Computed values

At the PBEsol level, PdCo<sub>2</sub>Ni [P2<sub>1</sub>/m] (+2% biaxial strain in the (100) plane, other dimensions held) shows a density of electronic states g(E) within roughly 0.2 eV on either side of the Fermi level of 1.023 states/eV per atom, a spin polarisation near the Fermi level of -69.25 %, a max. atomic spin moment m<sub>s</sub> of 1.772 μ_B, a total energy per atom referenced to zero strain of 13.80 meV/atom and an avg. in-plane stress (+ = tension) of 9.221 GPa.
According to MACE-MPA-0 (machine-learned potential), Ru2CoNi2Si10 [R3m] has a G<sub>H</sub> of 25.12 GPa, a VRH Young's modulus of 71.64 GPa, a c<sub>11</sub> of 189.1 GPa, a c<sub>12</sub> of 136.6 GPa, a c<sub>13</sub> of 142.4 GPa and a c<sub>33</sub> of 243.3 GPa.
At the RPBE level, InGaZnO<sub>4</sub> [R3m] (-0.8% biaxial strain in the (0001) plane) shows a directional harmonic mean hole mass ⟨1/m<sub>h</sub>*⟩⁻¹ of 1.145 m₀.
At the TPSS level, Ni<sub>3</sub>AlC [Pm-3m] (remark: doubtful: it includes the strain energy of another functional's geometry) shows an E<sub>f</sub> of -0.19 eV/atom.